(011)-oriented orthorhombic Ti3B4 surface in Immm, outermost layer half a plane of Ti, subsurface Ti and B; r²SCAN; work function: 3.50 eV
(112)-oriented tetragonal SrPdF4 surface in I4/mcm, outermost layer F, subsurface 2 F; r²SCAN; filled surface states above valence top: 0.56 eV; tensile surface stress averaged over directions: -0.2 N/m
tetragonal SrZnAsF in P4/nmm, lanthanum substitutional on strontium; HSE06 (remark: further charges may be stable); transition level above valence band (+1/0): 1.49 eV; transition level below conduction band (+1/0): 0.01 eV
c-indium oxide, nitrogen-vacancy pair (N_O–v_In); r²SCAN; metastable transition level above valence band (+4/+3): 0.67 eV; metastable transition level above valence band (+3/+2): -0.34 eV; metastable transition level above valence band (+2/+1): 1.54 eV; metastable transition level above valence band (+1/0): 1.55 eV
defect chalcopyrite zinc aluminum selenide, nitrogen substitutional on selenium, at the chemical potential limit most favorable to the defect; r2SCAN with HSE06 band edges; formation energy with Fermi level in mid gap: 2.06 eV
(111)-oriented Heusler Au2ZrIn surface, outermost layer half a plane of In, subsurface Au; r²SCAN; tensile surface stress averaged over directions: 2.1 N/m
strontianite (strontium carbonate), sodium substitutional on strontium; r2SCAN with HSE06 band edges (remark: further charges may be stable); transition level above valence band (0/-1): 1.67 eV; transition level below conduction band (0/-1): 4.77 eV
(001)-oriented triclinic Cs4B9S9 surface in P-1, outermost layer Cs, subsurface S; r²SCAN; outer atoms move out from slab middle (Cs): -0.08 Å
(100)-oriented tetragonal W2FeB2 surface in P4/mbm, outermost layer Fe, subsurface B; r²SCAN; work function: 4.24 eV
orthorhombic ordered Hg0.25Zn0.75Se in Pmn21, missing selenium atom, 2a (0, 0.16, 0.4); DD-RSH-CAM (remark: further charges may be stable); transition level above valence band (+2/0): 1.01 eV; transition level below conduction band (+2/0): 1.19 eV
monoclinic rubidium chlorochromate (RbCrO3Cl) in P21/c, (10-1) face, outermost layer Cl, subsurface half a plane of O and CrO, from the bulk band edges; HSE06; electron affinity: 4.36 eV
cubic YMn7O12 in Im-3; r2SCAN+U; formation energy: -2.25 eV per atom